Calculated properties

- α-cristobalite SiO2(101) slab bearing 4.9 single silanols (≡Si-OH) per square nanometer of surface, band of the Si-O stretch of O bonded to Mo and Si (mixed with the Mo-O stretch of O bonded to Mo and Si; one mode per cell) at the reacting site after the step O-MoCl4* + H2O → O-MoCl3(OH)* + HCl (earlier: MoCl5 binds at O-H and loses Cl as HCl), computational cell 1.6 nm² in area: GGA-PBEsol (remark: such values missed their lab check in r2SCAN+rVV10; the product may have lower forms) vibrational frequency in the harmonic approximation 956 cm^-1
- amorphous Si2N2O network, reaction Si-O + H2S → Si-SH + H-O of one molecule with one Si-O bond, mean value for 3 representative bonds: r2SCAN+rVV10 (remark: barely checked against measurements; a learned potential made the glass; probably about 0.2 eV too low, to judge by coupled cluster on molecules; at some sites the attacked bond doesn't fully break; includes the molecule's move from another atom, where it may react more easily; at some sites a higher saddle may lie on the way) E_act with respect to the molecule's most favorable state next to the bond 2.27 eV
- vacant O site near the interface of orthorhombic-phase Hf0.5Zr0.5O2(100) on amorphous Al2O3, 5.8 Å into the orthorhombic Hf0.5Zr0.5O2 layer from interface 2, coordinated by 2 Hf plus 1 Zr: HSE (remark: one site in one model) total spin magnetic moment (q = +2) 0.00 μ_B, d_min(Zr-Hf) across the vacancy, q = +2 3.84 angstrom
- third transition state in the aqueous cleavage of the Si-O bond of Si(OSiH3)2(CH3)-OSiH3 (a cluster model of a low-k organosilicate) by HF with H3O⁺, 3 further explicit waters, etchant at 1 mol/L, its parts already together, associative path; at this point: Si-O breaks: ωB97M-V/SMD//B3LYP-D4 Wiberg index of the scissile Si–O bond to the leaving group 0.23, IAO partial charge of the central Si 1.81 e, leaving O atom charge (IAO) -0.86 e
- rutile SnO2, (Sb_Sn + Zn_Sn) complex, charge +1, spin 1, about C1 symmetry, nucleus: Sn with 6 O at 2.02 to 2.17 Å, 4.92 Å from the atom with the most spin: r2SCAN on HSE06 geometries Voronoi atomic spin population ρ -0.007 electrons
- step SiHCl3* → SiHCl2* + Cl* on EtCp-precovered CoSi(100) (Co/Si termination, 1.9 EtCp nm⁻²), slab area 1.56 × 10⁻¹⁴ cm² per cell: RPBE//rev-vdW-DF2 (remark: DFT didn't follow the whole path; it binds differently on the clean surface; the clean surface's cell may differ in width) E_TS(covered) − E_TS(clean), both relative to the gas phase 0.66 eV
- amorphous In-Ga oxide (In:Ga = 3:1), O atom (bonded to 3 In and 1 Ga; 2.73 Å from the defect) at an O vacancy (charge +2; the missing O was bonded to 3 In and 1 Ga; nearest metals In at 2.2 Å, Ga at 2.2 Å, In at 2.3 Å, In at 2.5 Å and In at 3.3 Å): LAK on r2SCAN geometries (remark: such values missed their lab check; a learned potential made the glass; the structure isn't a minimum in HSE06) ¹⁷O quadrupole coupling constant (C_Q) 1.96 MHz
- SiH3Cl on the Si-terminated (111) surface of NiSi2 precovered with 9.5 Cl/nm², slab area 1.15 × 10⁻¹⁴ cm² per cell: optB88-vdW//rev-vdW-DF2 (remark: the same calculation in rev-vdW-DF2 missed its lab check on clean surfaces; the surface itself rearranges) energy of adsorption (negative = exothermic) -0.35 eV, E_ads − E_ads(clean surface), positive if weaker 0.02 eV